DFT results

r2SCAN gives Hf2O(PO4)2 [Cmce] a rms displacement along one axis at 298 K (Hf) of 0.056 Å, a rms displacement along one axis at 298 K (P) of 0.058 Å and a rms displacement along one axis at 298 K (O) of 0.091 Å.
r2SCAN gives Cd<sub>2</sub>P<sub>3</sub>Cl [No. 15] (at 300 K) a frequency below which heat is carried (50%) of 35 cm-1 and a frequency below which heat is carried (90%) of 161 cm-1.
r2SCAN+U gives MnIn2TiO6 [R3] a rms displacement along one axis at 0 K (Mn) of 0.043 Å, a rms displacement along one axis at 0 K (In) of 0.033 Å, a rms displacement along one axis at 0 K (Ti) of 0.039 Å and a rms displacement along one axis at 0 K (O) of 0.055 Å.
r2SCAN predicts that copper thiophosphate [No. 31] has a refractive indices for light polarised (along a) of 2.912, a refractive indices for light polarised (along b) of 2.919 and a refractive indices for light polarised (along c) of 2.995.